Calculated properties

Within r2SCAN, Ba4In2P (space group I4/mmm) is found to have an unsigned quadrupole coupling constant (QCC) of In of 276 MHz, a highest nuclear quadrupole resonance frequency of indium of 46.1 MHz, an EFG tensor eigenvalue V_zz for P of -0.16 ×10²¹ V/m² and a (V_xx − V_yy)/V_zz at the P site of 0.00.
Within r2SCAN, MoRuRhPt (space group Pmmm) is found to have an unsigned quadrupole coupling constant (QCC) of Ru of 15.2 MHz, a highest nuclear quadrupole resonance frequency of ruthenium of 4.46 MHz, a (V_xx − V_yy)/V_zz at the Rh site of 0.18, an EFG tensor eigenvalue V_zz for Pt of 3.13 ×10²¹ V/m² and a (V_xx − V_yy)/V_zz at the Pt site of 0.48.